DFT results

crystal	symmetry	case	functional	result
K₂TiNbO₆	P4mm, #99	-	r²SCAN	a-axis length 3.961 Å; c lattice constant 8.044 Å
TaIrSi	Pnma	Mo substituting for Ta, 1 in 8	TM	mean density of states in a window of roughly ±0.4 eV centred on EF 0.366 states/eV per atom